Calculated properties

Task: estimate the r²SCAN result for Ga4S4TeSe in Imm2.
Answer: ΔHf -0.74 eV per atom

Task: estimate the GGA-PBEsol result for Hf2SnS6 in P-3m1 (remark: doubtful: it includes the strain energy of another functional's geometry).
Answer: ΔHf -1.24 eV per atom

Task: estimate the r2SCAN+rVV10 result for Cd3Be2SeTe4 in I-4m2.
Answer: ΔHf -0.47 eV per atom

Q: What does r²SCAN give for InGa3Sb4 in P-4m2?
A: The ΔHf is -0.22 eV per atom.

Task: estimate the r2SCAN-L result for Ir2CuNiAl4 in C222.
Answer: ΔHf -0.71 eV per atom

Q: What does r²SCAN give for CsRbN3I in P4212?
A: The ΔHf is -0.75 eV per atom.

Q: What does LDA give for NaInS2 in I-42d (remark: doubtful: it includes the strain energy of another functional's geometry)?
A: The ΔHf is -0.92 eV per atom.

Task: estimate the PET-MAD-S 1.6 (machine-learned potential) result for Hg2Zn3S3Se2 in R3m.
Answer: ΔHf -0.62 eV per atom

Q: What does GGA-PBEsol give for Y4CNS2 in P2/m?
A: The ΔHf is -1.72 eV per atom.

Q: What does GGA-PBEsol give for BaSrZnTeO6 in F-43m?
A: The ΔHf is -2.10 eV per atom.

Task: estimate the r²SCAN result for Be3Zn3S4Te2 in P3m1.
Answer: ΔHf -0.82 eV per atom

Q: What does r²SCAN give for TaAgCo4 in F-43m (remark: doubtful)?
A: The ΔHf is 0.05 eV per atom.

Q: What does r2SCAN+D3(BJ)-ATM give for Cs2Rb2Li2BiSb in Pm?
A: The ΔHf is -0.59 eV per atom.

Q: What does BEEF-vdW give for Au2HgSiSSe3 in Cm?
A: The ΔHf is -0.16 eV per atom.

Task: estimate the r²SCAN result for Zr5Ag in P4/mmm.
Answer: ΔHf -0.02 eV per atom

Task: estimate the vdW-DF2 result for Sr3GeO4 in Amm2.
Answer: ΔHf -2.76 eV per atom

Q: What does LDA give for SrInGeH in P3m1 (remark: doubtful: it includes the strain energy of another functional's geometry)?
A: The ΔHf is -0.48 eV per atom.

Q: What does GGA-PBEsol give for CdHg2ZnTe4 in P3m1?
A: The ΔHf is -0.25 eV per atom.

Q: What does r2SCAN+rVV10 give for NaH4WNS4 in I-4?
A: The ΔHf is -0.64 eV per atom.

Q: What does SG4 give for AlGa2PAs2 in I-4m2 (remark: doubtful: it includes the strain energy of another functional's geometry)?
A: The ΔHf is -0.32 eV per atom.

Task: estimate the MACE-MPA-0 (machine-learned potential) result for Al4As3Bi in P-43m.
Answer: ΔHf -0.27 eV per atom

Q: What does PET-MAD-S 1.6 (machine-learned potential) give for BaMgAg2Te2F2 in P4mm?
A: The ΔHf is -1.78 eV per atom.

Task: estimate the optPBE-vdW result for Mg3SrO4 in Cmmm.
Answer: ΔHf -2.78 eV per atom

Q: What does GGA-PBEsol give for PbZn2HgS4 in I-42m?
A: The ΔHf is -0.48 eV per atom.

Task: estimate the optB88-vdW result for Y4FeRuNi2 in I4/mmm (remark: doubtful: it includes the strain energy of another functional's geometry).
Answer: ΔHf -0.33 eV per atom

Q: What does PET-OMat-S (machine-learned potential) give for TiNb in Fd-3m?
A: The ΔHf is 0.03 eV per atom.

Q: What does GGA-PBEsol give for Cd2Al in P-62m?
A: The ΔHf is 0.14 eV per atom.

Task: estimate the rev-vdW-DF2 result for AlGa3TeSe2S in Pm (remark: doubtful: it includes the strain energy of another functional's geometry).
Answer: ΔHf -0.56 eV per atom

Task: estimate the LDA result for BiSbAlS4Br in Cm (remark: doubtful: it includes the strain energy of another functional's geometry).
Answer: ΔHf -0.77 eV per atom

Task: estimate the N12 result for Sn4PbGeS2Te4 in Cm.
Answer: ΔHf -0.26 eV per atom

Task: estimate the r²SCAN result for KAlS2 in C2/c.
Answer: ΔHf -1.51 eV per atom

Q: What does HSE give for Y2CoPtC in P4/mmm?
A: The ΔHf is -0.62 eV per atom.